First-principles data

DFT-r2SCAN gives Ca2GaGe (P21/m) a bulk modulus of 47 GPa.